First-principles data

The etch step (*Si)2(*SiH)Si(CH3) + H2O(g) → (*Si)2Si(CH3)(OH) + *SiH2 (H2O breaking the Si-Si dimer bond) on Si(100)-2×1 with the dangling bond of every dimer atom saturated by one H (1.18 nm² surface cell) was studied in HSE06-D3(BJ)//r2SCAN+rVV10 (remark: not checked against measurements), where its adsorption energy before reaction (negative if bound) equals -0.18 eV and its reaction energy (from the separated reactants to the product) equals -0.58 eV. The etch step (*O)SiF3 + NH3(g) → *OH + SiF3(NH2)(g) (NH3 breaking the last Si-O back bond; once the site has reacted with 2 HF) on α-cristobalite SiO2 cut along the (101) plane and hydroxylated to 4.9 Q³ Si–OH groups per nm² (1.63 nm² surface cell) was studied in HSE06-D3(BJ)//r2SCAN+rVV10 (remark: not checked against measurements), where its adsorption energy before reaction (negative if bound) equals -0.86 eV, its reaction energy (from the separated reactants to the separated products) equals 0.66 eV, its reaction energy (from the separated reactants to the separated products, at the best site found) equals 0.57 eV, its reaction energy (from the separated reactants to the adsorbed products, before desorption) equals -0.06 eV and its desorption energy of the gaseous product equals 0.72 eV.